r2SCAN+rVV10+SOC run on InAg₄Ba₂Ge₃ (space group P4̄m2) finished: calculated band gap = 0.00 eV
DFT (LDA) run on Pb4CdTe5 (space group C2/m) finished: calculated band gap = 0.26 eV
SCAN+rVV10 run on Y3ZnGa2 (space group I4/mmm) finished: calculated band gap = 0.00 eV
HSE12 run on Mn₂C (space group Pnnm), two-up, two-down spin sequence finished: calculated band gap = 0.00 eV
DFT-PBEsol run on Sn6Se5 (space group C2/m) finished: calculated band gap = 0.00 eV
DFT-HSE06 run on bismuth niobate (space group Cmc2₁), -2% [100] uniaxial strain finished: calculated band gap = 3.80 eV [lab value: unstrained BiNbO4 (phase not stated): band gap 3.5 eV]
r2SCAN+SOC run on La4Zn2Mg (space group R-3m), on the lattice of La4Zn2Al finished: calculated band gap = 0.00 eV
HISS run on CO2 (space group Pa-3) finished: calculated band gap = 9.57 eV
DFT-PBEsol run on La2Rh3Cd (space group R-3m), on the lattice of La2Rh3Zn finished: calculated band gap = 0.00 eV
DFT-HSE06 run on Ag₂BeGeTe₃S (space group P1), at the lattice parameters of BeAg₂SnTe₃S finished: calculated band gap = 1.36 eV
DFT-HSE06 run on GaY₂Sc₂P₅ (space group R3̄m) finished: calculated band gap = 0.00 eV
SCAN0 run on ordered PbS₀.₅Te₀.₅ (space group Pmc2₁) finished: calculated band gap = 2.16 eV
optB88-vdW run on CuHg₇ (space group I4/mmm) finished: calculated band gap = 0.00 eV
PBEsol+DMFT run on Nb₃WS₄Se₂Te₂ (space group P3m1) finished: calculated band gap = 0.00 eV
DFT-r2SCAN run on PtPdCdGe₂ (space group I4̄m2) finished: calculated band gap = 0.00 eV
r2SCAN+SOC run on trirutile VTa₂O₆ (remark: not the ground state) finished: calculated band gap = 0.27 eV